compound, space group, method, isotropic shear modulus [GPa], isotropic Young's modulus [GPa], isotropic Poisson's ratio, elastic constant C11 [GPa], elastic constant C12 [GPa], elastic constant C13 [GPa], observed
cubic NdB6, Pm-3m, revPBE+D3, 115, 286, 0.238, 485, 29.8, 29.8, "C11 469 GPa (single crystal, 200 K, ultrasonic), C12 73 GPa (single crystal, 200 K, ultrasonic)"